DFT-PBEsol predicts that an atomically thin sheet of MoSSe (parallel-stacked bilayer with Se in the hollow position) (remark: doubtful) has an ionization potential of 5.86 eV.

DFT-PBE predicts that Ba3SrBiSb (space group Pmmm) (2 + 2 superlattice) has an average distance d_avg from Sb to the 9 nearest atoms of 3.705 Å.

hybrid DFT (HSE06) predicts that an atomically thin sheet of MoSeTe (two monolayers stacked with a 180° twist, selenium above tellurium) has a calculated band-gap energy of 1.21 eV.

HSE06@PBE gives an atomically thin sheet of ZrSSe (bilayer, one layer rotated by 180°, S directly above S) an ionization potential of 6.22 eV.

DFT (r2SCAN) predicts that Zr2CSe MAX phase has a cell volume per atom of 16.5 Å^3/atom.

DFT-PBE predicts that monoclinic Ir2Cu3Ni3 (space group P2/m, no. 10) (3/3 SL) has an average distance d_avg from Ni to the 12 nearest atoms of 2.580 Å and an average distance d_avg from Cu to the 12 nearest atoms of 2.608 Å.

DFT-PBE gives monoclinic ordered NiSi0.75Ge0.25 (space group Pm, no. 6) a N(E) within ~0.4 eV of EF of 0.299 states/eV per atom.

DFT-PBEsol gives monoclinic ordered Sn0.25Ge0.25Si0.5O2 (space group Pm, no. 6) (1/1 SL) a density of 5.617 g cm⁻³, a ⟨dNN⟩ of 1.832 Å, a unit-cell parameter a of 4.356 Å, a lattice parameter b of 2.867 Å, a c lattice constant of 8.890 Å and an angle between the a and c axes of the conventional cell of 90.07 degrees.

PBE+D3(BJ) predicts that an atomically thin sheet of ordered In0.5Ga0.5O (two monolayers stacked with a 180° twist, oxygen above indium) has a calculated band-gap energy of 0.00 eV.

DFT-PBE gives tetragonal CoCu (space group P4/nmm, no. 129) (2/2 SL) a density of 8.873 g cm⁻³, a ⟨dNN⟩ of 2.472 Å, a unit-cell parameter a of 2.545 Å, a c lattice constant of 7.076 Å, an average distance d_avg from Cu to the 12 nearest atoms of 2.560 Å and an average distance d_avg from Co to the 12 nearest atoms of 2.503 Å.

MS2 gives an atomically thin sheet of NiClBr (remark: doubtful) an ionization potential of 6.45 eV.

DFT (LDA) gives an atomically thin sheet of germanium carbide (bilayer, parallel stacking, C over C) an ionization potential of 4.95 eV.